DFT results

1. Pd5Au2Cu (space group I4/mmm): DFT (r2SCAN) electronic density of states near the Fermi level (within about 0.4 eV) 0.971 states/eV per atom
2. Mg₂LaSi₂ (space group I4/mmm), As-for-Si substitution (As_Si), 6.25% As: rSCAN electronic density of states near the Fermi level (within about 0.4 eV) 0.391 states/eV per atom